## diamond cubic silicon, Au(Si)-Oᵢ complex, charge 0, spin 1/2, about Cs symmetry, nucleus: Si with 3 Si at 2.33 to 2.40 Å and 1 Au at 2.37 Å, 4.11 Å from the atom with the most spin
r2SCAN on HSE06 geometries results
remark: the isotropic part lacks core polarization
isotropic ²⁹Si hyperfine coupling a: 15.3 MHz
axial ²⁹Si hyperfine coupling b (A∥ = a + 2b): 0.60 MHz